First-principles data

According to LDA on r²SCAN+rVV10 geometries, an m-HfO$_{2}$ (100) slab in vacuum (P21/c, 7 cation layers) (pristine surface) (remark: not checked against measurements) has a surface formation energy (mean of both faces) of 2.29 J/m^2, an energy measured from that of the bulk P21/c monoclinic structure of 556.1 meV per cation and an absolute electrostatic potential energy difference between the vacuum regions on either side of the slab of 0.19 eV.
At the HSE06-D3(BJ)//r²SCAN+rVV10 level, the reaction Si-H* + SiH3(NSi2H6) → Si-NSi2H6* + SiH4 (ligand's swap with surface hydrogen) on Si(100)-(2×1):H (one H per dimer atom) (simulation cell of area 1.18 nm²) (remark: not checked against measurements; the saddle covers only part of the step) shows an activation energy from the adsorbed state of 1.54 eV, a ΔE‡ relative to separated reactants of 0.90 eV, a reverse activation barrier E$_{a}$,r with respect to the adsorbed products of 1.48 eV and an overall kinetic barrier (largest E$_{later}$ − E$_{earlier}$ over all pairs of states, counting desorption) of 1.54 eV.
At the ωB97M-V//ωB97X-D3(BJ) level, the gas-phase ion-pair formation e⁻ + Ge(OH)(acac) → Ge(OH)⁺ + acac⁻ + e⁻ (acac: acetylacetonato) (remark: not checked against measurements) shows a 0 K thermochemical threshold energy of 8.11 eV.
According to transition-state theory on r²SCAN+rVV10, a stepped Mo(110) surface with a single Rh adatom at a close-packed step (remark: this method missed its lab check on barriers; the slab's magnetism may be an artefact; the prefactor is assumed, and may be tenfold off) has a k$_{ex}$,down per path (T = 25 °C) of 7.3e-06 s⁻¹, a k$_{ex}$,down per path (T = 100 °C) of 0.023 s⁻¹, a k$_{ex}$,down per path (T = 250 °C) of 220 s⁻¹ and a k$_{ex}$,down per path (T = 400 °C) of 35000 s⁻¹.
At the RPBE//rev-vdW-DF2 level, HBr* + O* → OH* + Br* on the silicon-terminated (112) surface of tetragonal MoSi$_{2}$ (remark: not checked against measurements) shows an energy change of the surface reaction, each species adsorbed on its own of -1.95 eV.
At the DFT (PBEsol) level, monoclinic (P21/c) HfO2 with Ce on 6.25% of the cation sites, with the dopants filling adjacent cation planes in turn, normal to the polar phase's b axis (stress-free, Hf30Ce2O64 cell) (remark: not checked against measurements) shows a relative energy with respect to the ferroelectric Pca2_1 phase of -46.2 meV per formula unit.
At the r²SCAN+rVV10 level, a surface In atom (bonded to 5 O; 0.9 Å below the surface's top heavy atom; one of 12 alike) of bare bixbyite In2O3(111) shows a shortest In–O bond length of 2.10 Å and a distance from In to its farthest bonded O neighbor of 2.31 Å.
According to r²SCAN+rVV10, the reaction Al-O + NH3 → Al-NH2 + H-O of one molecule with one Al-O bond in Al$_{2}$O$_{3}$ (amorphous) (for one 1.83 Å Al–O bond chosen for its low-energy transition state, attacked Al coordinated by 5 O, leaving O by 3 Al, Al–O–Al angles 118° and 148° to that bond) (remark: barely checked against measurements; a learned potential made the glass; other bonds change too; probably about 0.2 eV too low, to judge by coupled cluster on molecules; the search is unsure in glasses with a metal; includes a lasting rearrangement of the glass) has a transition-state energy relative to the gas-phase molecule and pristine glass of 0.34 eV.
According to r²SCAN+rVV10, the reaction H* + Cl* → HCl(g) (recombinative desorption) at the two atoms of one dimer (Si-H and Ge-Cl) on otherwise clean Si(001)-2×1 (2.36 nm² cell) (remark: not checked against measurements) has a reaction energy to the separated products of 2.31 eV.
At the r²SCAN+rVV10 level, Ruddlesden-Popper Sr4Ti3O10 (stress-free, space group Cmce, the ideal Ruddlesden-Popper cell's axes a ≤ b) (remark: its symmetry isn't settled) shows a length of lattice vector a of 3.893 Å, a b-axis length of 3.893 Å, a c-axis length of 28.077 Å and a cell volume per formula unit of 212.79 Å³.
According to r²SCAN+rVV10, (cyclopentadienyl)tris(dimethylamido)hafnium adsorbed on a full inhibitor layer of benzotriazole (bound by benzotriazole + NH2* → C6H4N3* + NH3; 3.4 per nm²), less one molecule per cell, on NH$_{2}$/NH-terminated amorphous Si$_{3}$N$_{4}$ (4.3 NH$_{2}$/nm², 4.3 NH/nm²) (supercell area of 1.16 nm²) (remark: one patch of a glass that a learned potential made; the slab has a lower form) has a shortest hydrogen–carbon distance, from the molecule to an inhibitor of 2.60 Å, a height of the precursor's Hf relative to the undisturbed layer's topmost non-H atom of 0.3 Å and a net Bader charge of the adsorbed molecule of 0.00 e.
According to r²SCAN+rVV10, wurtzite-structure AlN with 25% of its cation sites occupied by La (no applied stress, one quasirandom Al$_{36}$La$_{12}$N$_{48}$ supercell, lowest-energy route found for polarity inversion of 48 f.u., path unconstrained) (remark: not checked against measurements) has an energy barrier to polarisation reversal, ΔE$_{b}$ of 51.6 meV per formula unit.
According to HSE06 + Boltzmann transport with a constant mean free path, inverse perovskite La$_{3}$InN (r2SCAN-optimized geometry) (remark: not checked against measurements; without dispersion, so weakly bound layers or chains may lie too far apart) has a transverse ordinary magnetoresistance Δρ/ρ$_{0}$ (three-axis mean, B × mean free path = 100 T·nm) of 0.73 %, a transverse ordinary magnetoresistance Δρ/ρ$_{0}$ (three-axis mean, B × mean free path = 1000 T·nm) of 16 %, an ordinary (orbital) longitudinal magnetoresistance averaged over three axes at a field–mean-free-path product of 100 T nm of 0.16 % and an ordinary (orbital) longitudinal magnetoresistance averaged over three axes at a field–mean-free-path product of 1000 T nm of 2.1 %.
At the r²SCAN-D4//ωB97X-D3(BJ) level, the gas-phase dissociation SeCl(NHMe) → Se(NHMe) + Cl (remark: not checked against measurements) shows a bond dissociation energy at 0 K of 2.60 eV.
According to r²SCAN+rVV10//rev-vdW-DF2, the reaction SiI* + H* → HI* + Si* on Si-terminated Mo$_{5}$Si$_{3}$(110) (remark: the same calculation in rev-vdW-DF2 missed its lab check) has an activation barrier from reactants adsorbed at infinite separation of 2.11 eV.
According to HSE06 + transition-state theory with r²SCAN prefactors, amorphous indium zinc oxide (In:Zn = 2:1 in atomic ratio) with interstitial hydrogen (168-atom supercell, sample 2) (remark: a learned potential made the glass; the activation energy is too high, to judge by measurements) has an activation energy for defect diffusion (charge +1, 100–400 °C) of 1.36 eV and a log D$_{0}$ (base 10, D$_{0}$ in cm²/s) from the Arrhenius relation D = D$_{0}$ exp(-E$_{a}$/kT), q = +1, 100 to 400 °C of -0.6.